Computed values

1. TiCo2Al2 in R3m, (11-20) surface, 6.9 Å film: GGA-PBEsol (remark: doubtful: the cells may differ in a second way, such as a distortion that only some of them made, so their differences needn't come from the stated change) γ_surf 1.72 J m⁻²
2. La3Co2In4 in P3: mBEEF electronic DOS in a window of about ±0.4 eV centered on the Fermi energy 0.792 states/eV per atom